DFT results

Compound  Symmetry  System  Theory  Remark  Result
splitting of a free RhFCl molecule into neutral RhF and Cl fragments  -  -  r²SCAN-D4//ωB97X-D3(BJ)  not checked against measurements; an electronic state is unsure  energy required to break the bond at T = 0 K 3.76 eV
diamond (carbon)  -  As diffusing interstitially, path: the lowest for long-range travel, charge +1  DFT (r2SCAN)  a change of spin could lower the barrier  migration energy 8.33 eV
LaF3(0001)  -  ligand transfer F* + In(CH3)3 → CH3* + InF(CH3)2, which hands CH3 to a top La atom (originally bonded to 9 F), 1.33 nm² cell  rev-vdW-DF2//r²SCAN+rVV10  not checked against measurements  initial-state adsorption energy E_ads (negative values indicate binding) -0.79 eV; reaction energy from the separated reactants to the separated products 1.62 eV
Ar–Pt pair (neutral atoms, isolated)  -  spin-polarized (unrestricted), lowest state found  scalar-relativistic ωB97M-V  unlike r2SCAN's  net number of unpaired spins at a separation of 2.4 Å 0.00; net number of unpaired spins at a separation of 2.6 Å 0.00
monoclinic gallia  -  As_O, on O bonded to 3 Ga at 1.87 Å on average, magnetization 1 μB per cell at charge +2 and 0 μB per cell at charge +1, not the lowest-energy form at charge +2  HISS  one charge is never the lowest (negative U)  mass-weighted structural difference ΔQ = (Σ mi ΔR_i²)^½ between charge states +2 and +1 2.97 amu^½ Å; maximum ionic displacement between the +2 and +1 charge states 0.15 Å
Al2O3/Al0.25Ga0.75N(0001) stack  -  Al atom (bonded to 5 O at 1.77 to 1.99 Å; 2.1 Å from the defect's centre; 1.9 Å into the amorphous Al2O3 from the interface at the Ga face (0001) of Al0.25Ga0.75N) at an O vacancy (charge +2; 0.8 Å into the amorphous Al2O3 from the interface at the Ga face (0001) of Al0.25Ga0.75N) in a stack  PBEsol ΔSCF on HSE06 geometries  atoms' shifts narrowly missed their lab check; one small model of the interface; the glass has partly ordered; the frozen core made Al's shifts 12% off in test molecules; includes this model's interface dipole  Al 2p binding energy shift referenced to the average in the interior of defect-free Al0.25Ga0.75N 1.80 eV; Al 2p core-level shift in the initial-state approximation, relative to the average for atoms inside the Al0.25Ga0.75N in the absence of the defect 1.21 eV; final-state contribution to the Al 2p binding-energy shift relative to the mean line inside defect-free Al0.25Ga0.75N 0.59 eV
reaction 9 Cu(P(CH3)3)Cp(g) + 13 [Al(CH3)2Cl]2(g) → Cu9Al4(s) + 9 AlCp(g) + 13 Al(CH3)Cl2(g) + 9 P(CH3)3(g) + 39 CH3(g)  -  -  ωB97M(2) with measured sublimation enthalpies and rev-vdW-DF2's formation energy of the solid  the same calculation in ωB97M-V missed its lab check  heat of reaction at 298 K (ΔH) 93.10 eV
the gas-phase reaction Cr(iPr-amd)3 → Cr(iPr-amd)2 + iPr-amd  -  iPr-amd: N,N'-diisopropylacetamidinato  a collision-limit estimate on ωB97M(2)//PBE0-D3(BJ)  not checked against measurements  upper bound on log10(k∞/s⁻¹) at 200 °C -12.2; upper bound on log10(k∞/s⁻¹) at 300 °C -6.1; upper bound on log10(k∞/s⁻¹) at 400 °C -1.9
amorphous In-Ga-Zn-O (In:Ga:Zn = 4:2:3)  -  Zn atom (bonded to 4 O; to 5 O without the defect; 2.26 Å from the defect) at an O vacancy holding one H (charge +1; as H on metal; the missing O was bonded to 3 In and 1 Zn; nearest metals In at 2.1 Å, In at 2.3 Å, Zn at 2.3 Å, In at 2.4 Å and Zn at 3.2 Å)  HSE06 on r²SCAN geometries  such values missed their lab check; a learned potential made the glass  ⁶⁷Zn quadrupolar coupling constant C_Q -25.1 MHz
amorphous InGaZnO4 of low density (5.24 g/cm³)  -  Zn atom (bonded to 4 O at 1.86 to 2.37 Å), defect-free, quenched sample 6  HSE06 on r²SCAN geometries  such values missed their lab check; a learned potential made the glass  ⁶⁷Zn quadrupolar coupling constant C_Q 37.6 MHz
porous organosilicate glass (SiCOH) with two methyl groups to three Si (modelled as Si27C18O45H54)  -  one Ar atom, at one cell's bottleneck, centred 2.87 Å from the nearest atom of the undisturbed glass, closest contact Ar to H 2.98 Å, at the transition state  r²SCAN+rVV10  the glass is a bond-switching model; the top is approximate, as no saddle converged  Bader topological charge of Ar 0.00 e; maximum atomic displacement of the glass 0.15 Å; strain energy of the glass network 0.00 eV
reaction of AlH(CH3)2 with SiHCl3 to form AlH(SiCl3)(CH3) and CH4 in the gas phase  -  -  PBE0-D3(BJ)//ωB97X-D3(BJ)  not checked against measurements  ΔH_rxn at 298 K -20.8 kJ/mol
Ti on Hf's site in free-standing monolayer 1T-HfS2  -  -  rev-vdW-DF2  -  thermodynamically stable charge state with the Fermi level at mid-gap 0.00 e
SiF4 adsorbed on Si(111)-(1×1)-H with monolayer H termination of the top Si atoms  -  not dissociated, surface concentration 0.87E14 cm-2  HSE06-D3//r²SCAN+rVV10  not checked against measurements  E_slab+ads − E_slab − E_ads,free -0.21 eV
wurtzite ZnS  -  stress-free  DFT (r2SCAN)  the same calculation in HSE06 missed its lab check  computed Eg 2.78 eV
Ni2Si (dinickel silicide)  Pnma, no. 62  free-standing (100) slab, 0.49 nm thick,, 12-layer slab, Ni-terminated on both sides, outermost Ni–Ni interlayer spacing 0.63 Å before relaxation, transport along [001] at 300 K  PBEsol on rescaled r²SCAN geometries  not checked against measurements  ballistic conductance per width G/W at -0.2 eV relative to the Fermi level 5.18 G₀/nm; ballistic conductance per width G/W at -0.1 eV relative to the Fermi level 4.31 G₀/nm; ballistic conductance per width G/W at +0.1 eV relative to the Fermi level 4.31 G₀/nm; ballistic conductance per width G/W at +0.2 eV relative to the Fermi level 4.31 G₀/nm
zinc-blende gallium(III) phosphide  F-43m, no. 216  O_P, defects of charge +1 at 1×10²⁰ cm⁻³, 300 K, single-mode relaxation time approximation, no scattering by free electrons or holes  r²SCAN + T-matrix and Boltzmann transport  this method missed its lab check on dopants that give free carriers; the defect's scattering is probably a little low  phonon frequency f_50 at 50% of the accumulated κph 1.7 THz; phonon mean-free-path threshold below which 50% of heat conduction occurs 110 nm
reaction ZrCpCl2* → ZrCpCl* + Cl* on Si-terminated ZrSi2(021) (axes c < a < b)  -  -  RPBE//rev-vdW-DF2  this method puts whole depositions too far uphill  ΔE_rxn (species adsorbed separately) 0.00 eV
antiparallel PtS2 homobilayer with the stacking sequence AbC AcB  -  biaxially strained by +4%, stacking written from the bottom layer up, anion sites capitalized  DFT (LDA)  not checked against measurements  vdW gap d_vdW (atomic plane to atomic plane) 2.547 Å; potential step (top vacuum minus bottom vacuum) 124.2 mV; interlayer shear frequency ωS in the rigid-layer model 22.0 cm-1; interlayer breathing frequency ωLB in the rigid-layer model 37.1 cm-1; average electrostatic potential at the top-layer atoms relative to the bottom-layer atoms 114.4 mV
the reaction SiH2Br2* → SiH2Br* + Br* on W(110)  -  -  optB88-vdW//rev-vdW-DF2  the same calculation in rev-vdW-DF2 missed its lab check; it probably has a faster way to split; further bonds break past the saddle  ETS − EIS, with the adsorbed reactant as initial state 0.14 eV; transition-state energy relative to the gas-phase reactant -2.55 eV
gaseous Mn(OH)(CO)3  -  name: tricarbonyl(hydroxo)manganese  B2GP-PLYP-D3(BJ)//ωB97X-D3(BJ)  not checked against measurements  adiabatic ionization energy 7.93 eV
decomposition of surface-bound CH3CH2C(O)CHCHCHCH to surface-bound CH3CH2C(O)CHCHCCH and hydrogen adatom on Mo(110)  -  -  harmonic transition-state theory on RPBE//rev-vdW-DF2  -  log10(kf/s⁻¹) at 200 °C 9.9; log10(kf/s⁻¹) at 300 °C 10.5; log10(kf/s⁻¹) at 400 °C 10.9; log10 of the reverse rate coefficient in s⁻¹ per surface site at 300 °C, for unit coverages of the reacting species 3.5
dissociative electron attachment to gas-phase In(PH3) giving In⁻ + PH3  -  -  r²SCAN-D4//ωB97X-D3(BJ)  not checked against measurements; an atom's spin-orbit lowering may be too small  0 K thermochemical limit for the reaction -0.25 eV
an isolated pair of neutral Ru and I atoms  -  lowest electronic state found, the interaction energy over the bare nuclei's repulsion  scalar-relativistic r²SCAN  not checked against measurements  Coulomb screening function at an internuclear distance of 2.4 Å -0.000205
interstitial O in a stack of monoclinic ZrO2(010) between TiN(001) electrodes with 5.5 extra O per nm²  -  distance to the outermost electrode plane 1.8 Å, interface 2, sheet density 9.2×10¹³ cm⁻²  LAK  one site in one model; the defect moves or rebonds away from this site; includes a wider rearrangement of the stack; not checked against measurements  defect formation energy at the electrode Fermi level, referenced to O2 molecules -1.95 eV
Al4Ca  I4/mmm, no. 139  V_Al, 4d Wyckoff site of Al  r²SCAN + defect scattering theory  not checked against measurements; a host atom left its site as it relaxed  isotropic average of the dilute-limit defect resistivity per at.% 23.2 μΩ cm per at.%; Δρ0,a/c in the dilute limit 13.9 μΩ cm per at.%; specific residual resistivity along the c axis (dilute limit) 41.7 μΩ cm per at.%
N at the Σ3(111)[1-10] coherent twin boundary in fcc Rh  -  interstitial occupancy, solute areal density of 3.2×10¹⁴ cm⁻²  r²SCAN + Landauer transport  this method missed its lab check on pure metals' clean boundaries; the solute hardly binds there; the solute's site lies off the boundary plane; may not be converged  excess specific resistance relative to the clean boundary 0.119 fΩ m²; RA product 0.192 fΩ m²; mean electron reflectance 29.9 %; area-normalized Landauer conductance 1.551 ×10¹⁵ S/m²
gaseous GaH3⁻  -  doublet, anion of: gallium trihydride  ωB97X-D3(BJ)  -  Ga–H interatomic distance (central atom to ligand) 1.615 Å; H-Ga-H bond angle 113 °
amorphous In-Ga-Zn-O (In:Ga:Zn = 5:1:6)  -  O atom (neighbours Zn at 1.95 Å (which has 4 O), Zn at 2.07 Å (3 O), In at 2.24 Å (5 O), In at 2.30 Å (6 O); 2.66 Å from the defect) at an O vacancy holding one H (charge 0; as H on metal; the missing O was bonded to 1 In and 3 Zn; nearest metals Zn at 1.9 Å, Zn at 2.0 Å, In at 2.2 Å, Zn at 2.2 Å and Zn at 3.1 Å)  HSE06 on r²SCAN geometries  not checked against measurements; a learned potential made the glass; it may ionize in a larger cell; this form is never the stable one in HSE06  ¹⁷O a_iso -45.4 MHz; smallest-magnitude principal component of the oxygen-17 hyperfine interaction -39.8 MHz; ¹⁷O hyperfine tensor eigenvalue of second-largest magnitude -40.1 MHz; largest-magnitude ¹⁷O A-tensor principal component -56.2 MHz
gaseous Ru(dmpd)2  -  dmpd: 2,4-dimethylpentadienyl  PBE0-D3(BJ)  -  minimum Ru-C distance from the central atom to a ligand 2.162 Å; maximum centre–ligand Ru–C bond distance 2.205 Å; central Ru atomic charge from intrinsic atomic orbitals 0.73 e; net atomic charge of the central ruthenium atom by Bader partitioning 0.74 e
β-Si3N4(0001) with 6.0 × 10¹⁴ NH2/cm² and 6.0 × 10¹⁴ NH/cm²  -  etch step (*N)2(*NH)Si(OH) + H2O(g) → (*N)2Si(OH)2···*NH2 (H2O adding across the Si-N back bond (to *NH)), 1.50 nm² surface cell  transition-state theory on RPBE//r²SCAN+rVV10  r2SCAN+rVV10 missed its lab check on barriers  base-10 logarithm of the reaction rate in s⁻¹ per unoccupied site, starting from the gaseous reactant at 1 Torr and 25 °C -34.7; base-10 logarithm of the reaction rate in s⁻¹ per unoccupied site, starting from the gaseous reactant at 1 Torr and 250 °C -19.0; base-10 logarithm of the reaction rate in s⁻¹ per unoccupied site, starting from the gaseous reactant at 1 Torr and 600 °C -10.5; log10 of the rate constant in s⁻¹ for reaction from the adsorbed state at 25 °C -28.0; log10 of the rate constant in s⁻¹ for reaction from the adsorbed state at 250 °C -11.0
aqueous Hf-O scission with the HF/H3O⁺ pair as the etchant (Hf(OH)3-OHf(OH)3 cluster for HfO2)  -  via initial addition of the incoming ligand to the metal, 1 M etchant as a preformed complex, 3 added explicit waters  PBE0-D3(BJ)/SMD//B3LYP-D4  this method missed its lab check; includes the metal's uptake of water; the metal may hold too few waters; forms with a further bridge, which can be much lower, were left out  Gibbs energy change ΔG for forming the prereaction complex from the separated reactants at 25 °C -132.7 kJ/mol; relative Gibbs energy of TS1 (Hf-F formation, 25 °C, separated reactants taken as zero) -83.8 kJ/mol; G_rel of the intermediate after coordination of a new non-water ligand to the metal and before bond cleavage (25 °C, reference: separated reactants) -168.0 kJ/mol; ΔG(isolated reactants → transition state 2) for cleavage of the Hf–O bond at 25 °C -107.3 kJ/mol; ΔGPC relative to isolated reactants (T = 25 °C) -149.8 kJ/mol